First-principles data

orthorhombic Hf0.5Zr0.5O2(100) on amorphous SiO2, O atom (bonded to 1 N at 1.28 Å and 1 Hf at 2.06 Å with an angle of 135°; bonded to the added N; 0.2 Å into the amorphous SiO2 from the interface) at an O vacancy with added N (charge +5; 1.4 Å into the amorphous SiO2 from the interface) in a stack | hybrid DFT (HSE06) (remark: one small model of the interface; the alloy is an ordered stand-in; includes a wider rearrangement of the stack; atoms move off their sites) | O IAO charge (ground state): -0.43 e
SiO2 on (110)-oriented Si0.75Ge0.25 strained to match the silicon lattice, O atom (bonded to 2 Si at 1.61 to 1.68 Å with an angle of 140°; 3.3 Å from the defect's centre; 0.8 Å into the amorphous SiO2 from the interface) at a Si dangling bond (backed by three Si, a centre of the Pb family) (charge -1; 0.5 Å into the Si0.75Ge0.25 from the interface) in a stack | hybrid DFT (HSE06) (remark: one small model of the interface) | O IAO charge (ground state): -0.91 e